Calculated properties

Q: What does SevenNet-l3i5 (machine-learned potential) give for lead incorporated on the zinc sublattice in chalcopyrite As2SnZn (1/8 substitution)?
A: The energy of substitution is 0.89 eV.

Q: What does HSE06 hybrid DFT give for cadmium incorporated on the indium sublattice in ordered LaPd2In0.5Al0.5 (P-3m1) (1/4 substitution) (remark: doubtful: it includes the strain energy of another functional's geometry)?
A: The energy of substitution is 0.55 eV.